r²SCAN gives tetragonal ZnNb4B (P4/mcc, #124) a ρλ product along the least favorable axis of 17.0 ×10⁻¹⁶ Ω m².

r²SCAN gives monoclinic AgCa3Ge3 (C2/m, #12) a ρλ product along the least favorable axis of 208 ×10⁻¹⁶ Ω m².

r²SCAN gives Ta2Co2Zn (P4/mbm) a ρλ product along the least favorable axis of 28.9 ×10⁻¹⁶ Ω m².

r²SCAN gives K2Na3Pb (R-3m) a ρλ product along the least favorable axis of 60.4 ×10⁻¹⁶ Ω m².